DFT results

CaSi3 (I4/mmm), arsenic substitutional on silicon (As_Si) (site 2 of 2), 1 in 48
functional: r2SCAN+D3(BJ)-ATM
density of states within about 0.4 eV of the Fermi level: 0.309 states/eV per atom

SrCaNi4Sn2 (P-6m2)
functional: PBEsol
density of states within about 0.4 eV of the Fermi level: 0.656 states/eV per atom